PBEsol + harmonic transition-state theory on rescaled r²SCAN geometries and vibrations predicts that diffusion of interstitial P in cubic aluminum (No. 225) (p(PH$_{3}$) = p(H$_{2}$) = 1 bar, assuming a dilute solution and no compound formation) (remark: not checked against measurements; the barrier differs much at the rougher settings that chose the path) has a log10 permeability in atoms/(m·s) at 100 °C of -7.2, a log10 permeability in atoms/(m·s) at 400 °C of 6.2 and a log10 permeability in atoms/(m·s) at 800 °C of 12.5.